WC predicts that tetragonal InPd₅Sb (space group P4/mmm) has a cell volume per atom of 17.2 Å³/atom.

r²SCAN+D3(BJ) predicts that monoclinic Bi₄Se₄IBr₂Cl (space group Cm) has a cell volume per atom of 32.9 Å³/atom.

r²SCAN predicts that orthorhombic AlGa₂PN₂ (space group Imm2) has a cell volume per atom of 13.8 Å³/atom.

r²SCAN gives orthorhombic MoBiN₃ (space group Cmcm) a cell volume per atom of 14.6 Å³/atom.

r²SCAN predicts that orthorhombic NbTaN₂ (space group Pmc2₁) has a cell volume per atom of 12.9 Å³/atom.

r²SCAN+rVV10+SOC gives tetragonal Ta₅V₃ (space group P4/mmm) a cell volume per atom of 16.1 Å³/atom.

HSE gives SrCdBiF (space group P4/nmm) (+1% uniaxial strain along [110]) a cell volume per atom of 24.9 Å³/atom.

HISS gives rhombohedral TiHfBS (space group R3m) a cell volume per atom of 14.4 Å³/atom.

DFT-LDA predicts that triclinic GaInTe₂I₂ (space group P1) has a cell volume per atom of 35.1 Å³/atom.

r²SCAN gives monoclinic K₂FrI₂Br (space group Cm) a cell volume per atom of 46.9 Å³/atom.

MACE-MPA-0 (machine-learned potential) gives monoclinic Sn₃Ge₅ (space group Cm) (biaxially strained by +3% in the (001) plane) a cell volume per atom of 28.5 Å³/atom.

AM05 gives cubic AlIrV₆ (space group Pm-3) a cell volume per atom of 13.2 Å³/atom.